First-principles data

Zr5Ni4Al in P4/m, r2SCAN structure; LAK; resistivity–mean free path product for transport along a, constant-λ approximation: 28.1 ×10⁻¹⁶ Ω m²; product of bulk resistivity and electron mean free path for current along c, with constant mean free path: 13.8 ×10⁻¹⁶ Ω m²; ρλ product (constant mean free path, from the direction-averaged conductivity): 20.8 ×10⁻¹⁶ Ω m²